Computed values

| compound | space group | case | theory | result |
|---|---|---|---|---|
| hexagonal WPCl | P6̄m2, #187 | - | rev-vdW-DF2 | V/N 17.5 Å³/atom |
| cubic MgO (magnesium oxide) | Fm3̄m, #225 | +2% biaxial strain in the (001) plane | DFT-PBE | reciprocal of the direction-averaged inverse hole effective mass 0.832 m₀; strain energy 6.549 meV per atom; average of the two in-plane principal stresses (tension taken as positive) 5.241 GPa |
| hexagonal WSeTe | P6̄m2, #187 | - | PBE+D3(BJ) | formation energy per atom -0.29 eV per atom |
| trigonal MoHf₂CN₂ | P3m1, #156 | - | PET-MAD-S 1.6 (machine-learned potential) | lowest q = 0 optical phonon frequency ν_opt (minus sign if imaginary) 81.19 cm⁻¹ |